zinc substituting for hafnium near the interface of amorphous HfO<sub>2</sub> on amorphous InGaZn<sub>4</sub>O<sub>7</sub>, 1.0 Å into amorphous HfO<sub>2</sub> from interface 2, site bonded to 7 O, E<sub>F</sub> at the VBM of amorphous InGaZn<sub>4</sub>O<sub>7</sub>, vs hcp Zn and hcp Hf
functional: r2SCAN
remark: one site in one model; not checked against measurements
defect formation energy in charge state 0: 9.51 eV
defect formation energy in charge state -1: 10.57 eV

O vacancy in the vicinity of the a-HfO<sub>2</sub>/a-La<sub>2</sub>O<sub>3</sub> interface, 4.9 Å inside amorphous La<sub>2</sub>O<sub>3</sub> from interface 1, site with 4 bonds to La, E<sub>F</sub> set at E<sub>V</sub> of amorphous La<sub>2</sub>O<sub>3</sub>, exchange with O<sub>2</sub> molecules
functional: HISS
remark: one site in one model; not converged with the cell's size; not checked against measurements
defect formation energy in charge state +1: 1.64 eV

interstitial H near the interface of Al2O3 on Al0.25Ga0.75N(0001), 4.8 Å into the amorphous Al2O3 from interface 1, the Ga face, (0001), of Al0.25Ga0.75N against Al2O3, bonded to 1 O at charge +1, bonded to 1 Al at charge -1, Fermi level at the VBM of Al0.25Ga0.75N, against H2 molecules
functional: HISS
remark: one site in one model; the H stays a proton, with its electrons on the stack's own atoms; not checked against measurements
defect formation energy in charge state 0: 2.01 eV

Cp adsorbed on Si-terminated NiSi2(111) precovered with 5.2 CH3 per nm², lateral cell area: 1.15 nm²
functional: rev-vdW-DF2
remark: this method missed its lab check on clean surfaces
E<sub>form</sub> using CH<sub>4</sub> gas and H<sub>2</sub> gas as references: 5.79 eV
shift in adsorption energy vs. the clean surface (positive if weaker): 0.61 eV